DFT results

gaseous Zr(OMe)4⁻, doublet, anion of: tetramethoxozirconium by ωB97X-D3(BJ) (remark: the ion is at best metastable) → distance from the Zr centre to the nearest ligand O atom 2.022 angstrom, center-to-ligand d_max(Zr–O) 2.038 angstrom, smallest angle subtended at zirconium by two bonded oxygen atoms 90 degrees, ∠(O–Zr–O)_max 155 degrees
wet-etch step in which H₃PO₄ and H₃O⁺ in water jointly break the Si-O bond of the SiO₂ cluster model SiF₃-OSiH₃, reactants plus 3 explicit H2O, preformed etchant complex conc. 1 M, associative mechanism by PBE0-D3(BJ)/SMD//B3LYP-D4 (remark: this method missed its lab check) → Gibbs energy change ΔG for forming the prereaction complex from the separated reactants at 25 °C 26.4 kJ/mol, free energy of the Si–O bond-forming transition state TS1 relative to the isolated reactants at 25 °C 37.2 kJ/mol, relative Gibbs energy of intermediate 1 (adduct, 25 °C, separated reactants = 0) 17.6 kJ/mol, ΔG of TS2 vs. separated reactants (H transfer, 25 °C) 34.1 kJ/mol, G_rel of intermediate 2 (adduct, 25 °C, reference: reactants at infinite separation) 33.3 kJ/mol, ΔG(separated reactants → product complex) at 25 °C 28.8 kJ/mol
oxidation of the Si–H bond in Si(OH)₂F-H by peracetic acid in aqueous solution, 3 extra explicit H2O, [etchant] = 1 M, multistep oxidation pathway by r2SCAN-D4/SMD//B3LYP-D4 (remark: this method missed its lab check) → free energy of activation ΔG_act (25 °C, max. rise from reactants or any prior minimum) 38.2 kJ/mol, log10 of the Eyring rate constant per bond (s⁻¹) at 25 °C and 1 M etchant 6.1
amorphous phase of HfSiO₄, one triplet O2 molecule, most stable site in a single supercell, center 3.04 Å from the nearest unperturbed host atom, shortest guest–host distance d(O–O) = 2.94 Å by rev-vdW-DF2 on r2SCAN+rVV10 geometries (remark: not checked against measurements; a learned potential made the glass; the search can miss sites where the gas takes an electron or reacts) → gas insertion energy E_ins (w.r.t. the free gas, negative for binding) -0.27 eV
metal-insulator-metal stack of amorphous HfO₂ and amorphous SiO₂ with TiN(001) electrodes (oxygen excess of 1.7 nm⁻²), model's only O atom bonded to two Si and one Hf in the amorphous HfO2 in a stack by PBEsol on r2SCAN geometries (remark: atoms' shifts narrowly missed their lab check; one small model of the interface; the shift's zero is unsure by a few tenths of an eV) → initial-state O 1s binding-energy shift (relative to the mean line 3 to 5.5 Å from the metal in the amorphous HfO2) 1.29 eV
non-crystalline Ga-Zn oxide of metal composition Ga:Zn = 5:1, Ga atom (bonded to 4 O; 3.33 Å from the defect) at an O vacancy (charge +2; the missing O was bonded to 3 Ga and 1 Zn; nearest metals Ga at 2.1 Å, Ga at 2.3 Å, Ga at 2.8 Å, Zn at 2.9 Å and Ga at 3.1 Å) by r²SCAN (remark: not checked against measurements; a learned potential made the glass; includes a lasting rearrangement of the glass; without the cell's charged background, about 0.2 eV higher per unit of positive charge; with the core hole its sign may differ) → initial-state contribution to the Ga 1s binding energy shift from the average over Ga atoms in the defect-free film 0.12 eV, change in the atom's initial-state Ga 1s binding energy on introducing the defect 0.17 eV
gas-phase reaction RuCl3 + SiH4 → RuHCl2 + SiH3Cl by CCSD(T)//PBE0-D3(BJ) (remark: not checked against measurements; the program warned about an electronic state) → ΔrH(298 K) -88.1 kJ/mol
amorphous In-Ga-Zn-O (In:Ga:Zn = 1:2:1), Ga atom (bonded to 4 O at 1.83 to 1.89 Å) (the lower in coupling of 2 such), defect-free, melt-quenched sample 4 by r²SCAN (remark: such values missed their lab check; a learned potential made the glass) → quadrupole interaction constant C_Q of the ⁷¹Ga nucleus -16.0 MHz, η (EFG) 0.70